Simulation summary

crystal, symmetry, case, functional, remark, result, lab value
"hydroxylated monoclinic HfO2 (001) slab, 7.6 bridging OH per nm², 7.6 OH per nm² replaced by Cl", -, "removal of one surface atom as HfCl4(g), 1.05 nm² slab cell", RPBE//r2SCAN+rVV10, not checked against measurements; an upper bound, "minimum removal energy over the sites sampled, any ligands coming from the surface -1.36 eV", -
diamond cubic Si, Fd-3m, "O–F defect pair (O_i–F_i), charge +1, atom: F with 2 Si at 1.72 to 1.82 Å, part of the defect", HSE06 ΔSCF on r2SCAN geometries, "such values missed their lab check, which had only other elements; one k-point can split like atoms by about 0.3 eV", F 1s BE shift referenced to the F_i defect with charge +1 -0.03 eV, -
bare NiAl(110) slab, -, "MoCl5 adsorbed, in-plane cell area 0.92 nm²", r2SCAN+rVV10, -, minimum Cl(molecule)–Al(surface) distance 2.30 Å; minimum Mo(molecule)–Ni(surface) distance 2.59 Å; minimum Mo(molecule)–Al(surface) distance 3.30 Å; max. Δd/d_0 of the molecule's Mo-Cl bonds on adsorption 11 %; net molecular charge in the adsorbed state (Bader partitioning) -1.92 e, -
polar orthorhombic (Pca21) ZrO2 with Al on 6.25% of the cation sites and compensating vacancies on 1.56% of the O sites, -, "clamped to the polar phase's (001) plane at -1% biaxial strain, in its own lowest orientation, one quasi-random Zr30Al2O63 cell", r2SCAN+rVV10, -, average volume per cation 33.13 Å3; mean of the two in-plane normal stresses (positive in tension) -4.2 GPa, -
clean (110) surface of IrO2, -, surface Ir atom (bonded to 6 O; 1.2 Å below the surface's top heavy atom; one of 6 alike), r2SCAN ΔSCF on r2SCAN+rVV10 geometries, "its lab check passed, but had no case like this; the thin slab distorts; its calibration, in a metal, may not carry over", BE(Ir 4f7/2) relative to the Fermi edge with single-line experimental calibration 61.74 eV, -
anatase TiO2 with 4 F for O and 1 Ti vacancy in 16 formula units, -, "lowest arrangement found, stress-free, space group C2, the ideal anatase cell's axes a ≤ b", r2SCAN+rVV10, this method missed its lab check, soft phonon frequency for polarization along a 260 cm⁻¹; soft phonon frequency for polarization along b 260 cm⁻¹; frequency of the soft mode polarized along c 330 cm⁻¹; a-axis soft-mode contribution normalized to the a-axis ionic dielectric constant 0.17; relative contribution of the soft mode to the lattice dielectric constant along b 0.17; soft-mode fraction of the ionic dielectric constant along c 0.26, -
SiF4* → SiF3* + F* on Si/Ti-terminated Ti5Si3(0001), -, -, harmonic transition-state theory on RPBE//rev-vdW-DF2, "the program warned about an electronic state; the barrier may be too low, as DFT didn't follow the whole path", "200 °C forward rate constant, log10(k/s⁻¹) 12.2; 300 °C forward rate constant, log10(k/s⁻¹) 12.4; 400 °C forward rate constant, log10(k/s⁻¹) 12.5; common logarithm of the reaction probability per molecule striking the surface from the gas at 300 °C -0.1", -
bimolecular gas-phase abstraction step SiCl3 + MoOF4 → SiCl3F + MoOF3, -, -, PBE0-D3(BJ)//ωB97X-D3(BJ), the same calculation in ωB97M-V missed its lab check on transition metals' reaction enthalpies, heat of reaction ΔH at 298 K -197.8 kJ/mol, -
gaseous GaBr3(NHMe2), -, -, PBE0-D3(BJ), -, permanent dipole moment 6.31 D; orbital energy of the HOMO -7.87 eV; calculated E_LUMO − E_HOMO 6.79 eV; E_ZPE 260.5 kJ/mol; entropy at 298 K and standard pressure 460 J/(mol K); harmonic wavenumber of the most intense infrared absorption 315 cm⁻¹, -
α-cristobalite SiO2(101) with a surface NH2 density of 4.9 nm⁻², -, "cell's unreacted N-H bonds (14, held in place) around the step N-H* + SiMe3(NMe2) → N-SiMe3* + HNMe2, 1.6 nm² per periodic cell", PBEsol Born charges, "not checked against measurements; one of several forms of this termination; rough, from few k-points", "total infrared stretching intensity before the reaction step, polarised perpendicular to the surface 68 km/mol", -
gaseous Zr(NEtMe)2⁻, -, "doublet, anion of: bis(ethylmethylamido)zirconium", PBE0-D3(BJ)//ωB97X-D3(BJ), -, electronic energy difference E(quartet) − E(doublet) 0.35 eV, -
gas-phase dissociative ionization e⁻ + InHMeCl → InMeCl + H⁺ + 2 e⁻, -, -, B2GP-PLYP-D3(BJ)//ωB97X-D3(BJ), not checked against measurements, thermochemical threshold at 0 K 16.35 eV, -
Σ37 (610)[001] symmetric tilt grain boundary in rock-salt TiN, -, -, r2SCAN meta-GGA, not checked against measurements, W_sep referenced to bulk-cut surfaces after relaxation 1.42 J/m²; bulk W_sep on the GB planes 3.55 J/m², -
Mo, Im-3m, "free-standing (111) slab, 1.18 nm thick,, 13-atomic-layer film with current flowing along [1-21] at 300 K", r2SCAN meta-GGA, not checked against measurements, width-normalized ballistic conductance at ΔE_F = -0.2 eV 9.87 G₀/nm; width-normalized ballistic conductance at ΔE_F = -0.1 eV 8.46 G₀/nm; width-normalized ballistic conductance at ΔE_F = +0.1 eV 6.31 G₀/nm; width-normalized ballistic conductance at ΔE_F = +0.2 eV 7.47 G₀/nm, -
ionizing electron–SnH(SiH3) collision producing SnH + SiH3⁺ + 2e in the gas phase, -, -, CCSD(T)//ωB97X-D3(BJ), not checked against measurements, thermochemical threshold at 0 K 10.25 eV, -
gas-phase reaction AlMe3(NHMe2) → AlMe3 + HNMe2, -, -, a collision-limit estimate on PBE0-D3(BJ), not checked against measurements, log₁₀ of the upper-bound high-pressure-limit rate coefficient in s⁻¹ at 200 °C 6.1; log₁₀ of the upper-bound high-pressure-limit rate coefficient in s⁻¹ at 300 °C 8.2; log₁₀ of the upper-bound high-pressure-limit rate coefficient in s⁻¹ at 400 °C 9.7, -
amorphous In-Zn oxide (In:Zn = 1:1), -, "O atom (neighbours Zn at 1.93 Å (which has 4 O), In at 2.04 Å (5 O), In at 2.13 Å (6 O)), defect-free, quenched sample 1, 1 eV broadening, energy scale calibrated to ZnO's measured peak", r2SCAN with a full core hole, not checked against measurements; a learned potential made the glass, "O K-edge absorption intensity at the top of peak 1 of 4 (as a cross section) 0.92 Mb; O K-edge XAS peak cross-section (peak 2 of 4) 0.72 Mb; O K-edge XANES intensity at the top of peak 3 of 4 (as a cross section) 0.70 Mb; O K-edge NEXAFS peak height (absolute cross section, 4th of 4 peaks) 0.71 Mb", -
gaseous La(OH)2, -, name: dihydroxolanthanum, ωB97X-D3(BJ), -, q_Hirshfeld(La) 0.65 e; Hirshfeld group charge of each hydroxido ligand -0.33 e; Hirshfeld atomic spin population of lanthanum 0.98; Hirshfeld spin population ρ_s of each hydroxo group 0.01, -
an O vacancy near the interface of amorphous HfO2 on amorphous InGa3Zn2O8, -, "1.7 Å into the amorphous InGa3Zn2O8 from interface 2, total charge +2, reaction: H in the O vacancy + H on a nearby anion → the vacancy + H2", r2SCAN + harmonic transition-state theory, one path at one site in one model; only H's modes are counted; no tunnelling; not checked against measurements, "ratio of forward rate constants for H and D, k_f(H)/k_f(D), at 125 °C 3.6; ratio of forward rate constants for H and D, k_f(H)/k_f(D), at 400 °C 2.3; k_H/k_D for the reverse reaction at 125 °C 2.6; k_H/k_D for the reverse reaction at 400 °C 2.2", -
CH3CO* → CH3C* + O* on Ni/Si-terminated NiSi(111), -, -, RPBE//rev-vdW-DF2, -, energy barrier for the surface reaction from the adsorbed initial state 0.79 eV, -
low-density amorphous structure of InGaZnO4 at 4.75 grams per cubic centimetre, -, "O atom (bonded to 2 In, 1 Ga and 1 Zn at 1.91 to 2.27 Å), sample 4, generated by quenching, no defect introduced", r2SCAN meta-GGA, such values missed their lab check; a learned potential made the glass, ¹⁷O quadrupolar coupling constant C_Q 2.01 MHz; EFG asymmetry parameter η 0.25, -
single Ta atom on free-standing monolayer 1H-MoSe2 with one Se of the top layer substituted by O, -, -, RPBE on r2SCAN+rVV10 geometries, not checked against measurements; the atom pulls one of the sheet's from its place; a trap on the path costs more to leave; leaving the opening costs more, "E_a for penetration of the sheet from above, from the landing site 0.50 eV; permeation barrier through the sheet from the lower side, relative to the adsorption site where the atom lands 1.97 eV", -
gas-phase reaction e + SF5Cl → SF4Cl + F⁺ + 2e, -, -, r2SCAN-D4//ωB97X-D3(BJ), not checked against measurements, thermochemical threshold at 0 K 21.27 eV, -
gaseous SnH3(SiMe3)⁻, -, "doublet, anion of: trihydrido(trimethylsilyl)tin", ωB97X-D3(BJ), the ion is at best metastable, highest Hirshfeld spin population ρ_spin of an individual monatomic H ligand on the central Sn 0.20; Hirshfeld spin population on the trimethylsilyl ligand 0.40, -
reaction Co(acac)3(g) + 13/2 SiH2Cl2(g) → CoSi2(s) + 9/2 SiCl2(g) + 9/2 C2H2(g) + 6 CO(g) + 21/2 H2(g) + 4 HCl(g), -, acac: acetylacetonate, ωB97M(2) with measured sublimation enthalpies and rev-vdW-DF2's formation energy of the solid, the same calculation in ωB97M-V missed its lab check, ΔH_rxn(298 K) 25.14 eV, -
"Pca2₁ ZrO2 with 6.25% In on cation sites, compensated by vacancies on 1.56% of O sites", -, "(001) film, 0% biaxial strain, one Zr30In2O63 SQS", r2SCAN+rVV10, not checked against measurements, a lattice parameter 5.269 Å; lattice constant b 5.069 Å; lattice constant c 5.100 Å, -
gas-phase oxidative addition of H2 to CoCl2 to form CoH2Cl2, -, -, ωB97M-V//ωB97X-D3(BJ), "this method missed its lab check on transition metals' reaction enthalpies; a species has a lower, rearranged form; a species is a high-lying doublet, not what would really form", heat of reaction ΔH at 298 K 211.4 kJ/mol; Gibbs free energy of the products relative to the reactants at 100 °C and 1 bar 251.5 kJ/mol; Gibbs free energy of the products relative to the reactants at 200 °C and 1 bar 262.1 kJ/mol; Gibbs free energy of the products relative to the reactants at 300 °C and 1 bar 272.8 kJ/mol; Gibbs free energy of the products relative to the reactants at 400 °C and 1 bar 283.4 kJ/mol, -
HCN/Ru(0001), -, -, RPBE//rev-vdW-DF2, the same calculation in rev-vdW-DF2 missed its lab check, "adsorption energy E_ads (negative = bound) -1.21 eV; formation energy taking CH4(g), NH3(g) and H2(g) as reference states 1.99 eV", -
amorphous TiO2 film surface with an areal OH density of 4.1/nm², -, "reaction [C4H9O3P]H* + Ru(EtCp)2 → [C4H9O3P]Ru(EtCp)* + EtCpH (Ru(EtCp)2 = bis(ethylcyclopentadienyl)ruthenium) at a full inhibitor layer of butylphosphonic acid (bound by BuPO3H2 + OH* → PC4H10O3* + H2O; 3.4 per nm²), at a gas pressure of 10 Pa, in a 1.46 nm² simulation cell", transition-state theory on r2SCAN+rVV10, not checked against measurements; one patch of a glass that a learned potential made; with estimated vibrations, "lg(k_des/s⁻¹) for gaseous product desorption, T = 250 °C 3.3; log10 of the reactive sticking coefficient at 250 °C -24.5", -
CNH2* dissociation to CNH* + H* over the Ru/Si-terminated CsCl-type RuSi(110) slab, -, -, rev-vdW-DF2, not checked against measurements, ΔE of reaction with adsorbates at infinite separation 0.25 eV, -
rupture of the Zr–N bond of ZrF3-NHZr(OH)3 (a molecular model of the oxidised surface of zirconium nitride) by the HF2⁻ anion in water, -, "3 added explicit waters, c(etchant) = 1 mol/L, via initial addition of the new group to the metal", ωB97M-V/SMD//B3LYP-D4, "this method missed its lab check; includes the metal's uptake of water; the metal may hold too few waters; forms with a further bridge, which can be much lower, were left out", "electronic energy of the entrance-channel complex relative to the separated-reactant asymptote -236.5 kJ/mol; ΔE_elec of TS1 (Zr-F formation) vs. separated reactants -214.2 kJ/mol; ΔE_elec of Int1 (incoming non-aqua ligand coordinated to the metal, bond not yet cleaved) relative to infinitely separated reactants -297.0 kJ/mol; electronic energy of TS2 (Zr–F bond formation) relative to separated reactants -249.5 kJ/mol; E_el(INT2) − E_el(separated reactants) with the bond intact and a new non-H2O ligand on the metal -340.1 kJ/mol; ΔE_el of the Zr–N bond-breaking transition state TS3 vs. separated reactants -248.6 kJ/mol", -
wurtzite AlN, P63mc, averaged over directions, HSE06 (partly with r2SCAN force constants) + Boltzmann transport (3- and 4-phonon and isotope scattering), only informally compared with measurements, lattice thermal conductivity (LTC) at T = 200 K 731 W/(m K); lattice thermal conductivity (LTC) at T = 300 K 340 W/(m K); lattice thermal conductivity (LTC) at T = 400 K 219 W/(m K); lattice thermal conductivity (LTC) at T = 600 K 129 W/(m K), thermal conductivity 260 W/(m K) (wurtzite)